Computed values

Within DFT-r2SCAN, the (110) surface plane of scandium tungsten oxide (Sc2WO6) [P4_2/mnm] is found to have a surface energy per unit area of 0.94 J/m².

a (012)-oriented orthorhombic perovskite cadmium titanium oxide surface [Pnma] was studied in DFT-r2SCAN, where its surface energy per unit area equals 1.10 J/m².

The (321) surface plane of Rb-Hg-In compound RbHg2In4 [I4/mmm] was studied in r2SCAN+rVV10, where its surface energy per unit area equals 0.31 J/m².

Within DFT-r2SCAN, the (001) surface plane of silver cadmium aluminum telluride (AgCd2AlTe4) [I-42m] is found to have a surface energy per unit area of 0.34 J/m².